{"formula": "Ga2Al3As5", "sg": "R3m", "xc": "PET-MAD-S 1.6+D3(BJ) (machine-learned potential)", "elastic stiffness constant C44 [GPa]": 35.43}
{"formula": "Cd2Hg3Zn3S8", "sg": "P3m1", "xc": "MACE-MPA-0 (machine-learned potential)", "elastic stiffness constant C44 [GPa]": 15.94, "ν_VRH": 0.346}
{"formula": "SnGe4C", "sg": "P3m1", "xc": "PET-MAD-S 1.6 (machine-learned potential)", "elastic stiffness constant C44 [GPa]": 34.54}
{"formula": "BaTaSbO6", "sg": "P312", "xc": "SevenNet-0 (machine-learned potential)", "elastic stiffness constant C44 [GPa]": 28.97, "ν_VRH": 0.311, "longitudinal sound speed in the polycrystalline material [km s⁻¹]": 4.583, "shear sound speed (polycrystalline) [km s⁻¹]": 2.401, "Debye temperature (elastic) [K]": 315.5}